Calculated properties

C in an interstitial site at the commensurate NiAl(110)/low-quartz SiO2(0001) interface with O termination on the SiO2 side, 1 solute per 1.74 nm², 15:8 surface unit cell match, twist angle 30°, SiO2 strain 2.9% and 0.8% by RPBE (remark: not checked against measurements; an idealized interface, with no sites tried inside the SiO2; the partner has distorted) => E_seg at the most stable site, relative to a bulk NiAl interstitial site (negative = bound) -2.04 eV
interstitial C at the coincidence interface of NiAl(110) with bcc Ta(110), one impurity atom per 0.70 nm², near-coincidence match of 2:3 surface cells, in-plane rotation 0°, misfit accommodated by straining the tantalum 0.1% and 0.1% by r²SCAN (remark: not checked against measurements; an idealized interface, with no sites tried inside the Ta) => E_seg at the most stable site, relative to a bulk NiAl interstitial site (negative = bound) -3.68 eV
interstitial N at the Σ7 (321)[-111] symmetric tilt grain boundary in CsCl-type NiAl, solute concentration at the boundary of 1 atom/0.92 nm² by GGA-PBEsol (remark: not checked against measurements) => E_seg at the most stable site, relative to a bulk NiAl interstitial site (negative = bound) -1.09 eV
O interstitial at the coincidence-site-lattice interface between NiAl(110) and Si-terminated 3C-SiC(111), 1 solute per 1.16 nm², 10:14 surface unit cell match, twist angle 10.9°, SiC strain 1.4% and -0.6% by GGA-PBEsol (remark: not checked against measurements; an idealized interface, with no sites tried inside the SiC) => E_seg at the most stable site, relative to a bulk NiAl interstitial site (negative = bound) -3.00 eV